We ran WC on ScN [P-6m2] and found that its calculated E_gap is 0.0 eV. When ScN (Fm-3m) is measured, the band gap is 0.9 eV.
We ran DFT-r2SCAN on Ta2Ru5Co [P4/mmm] (under biaxial strain of +3% in the (100) plane, other dimensions fixed) and found that its calculated E_gap is 0.0 eV.
We ran DFT-HSE06 on Ta3Co4Ge2Si2 [Immm] and found that its calculated E_gap is 0.0 eV.
We ran DFT-HSE06 on YTi2Al4 [I4/mmm] and found that its calculated E_gap is 0.0 eV.
We ran HSEsol on LiCdInSe3 [Cm] (under biaxial strain of +3% in the (010) plane, other dimensions fixed) and found that its calculated E_gap is 1.7 eV.
We ran DFT (LDA) on Zr6MnSn2 [P-62m] (P = 4 GPa) and found that its calculated E_gap is 0.0 eV.
When Ba3CaHf2O8 [P-3m1] (on the lattice of Ba3CaGe2O8) is calculated with r2SCAN0, the calculated E_gap is 6.4 eV.
When post-aragonite CaCO3 (P = 8 GPa) is calculated with DFT-r2SCAN, the calculated E_gap is 4.9 eV.
We ran DFT-PBEsol on YFe4Cu3O12 [Im-3] (spins parallel) and found that its calculated E_gap is 0.0 eV.
We ran DFT-HSE06 on YPd2Al [P6_3/mmc] (under biaxial strain of +2% in the (0001) plane, other dimensions fixed) and found that its calculated E_gap is 0.0 eV.
We ran PBEsol+DMFT on V6RuPd [Pm-3] and found that its calculated E_gap is 0.0 eV.
When Rh4CuAl5 [P4/mmm] (biaxially strained by +2.4% in the (001) plane) is calculated with DFT-PBEsol, the calculated E_gap is 0.0 eV.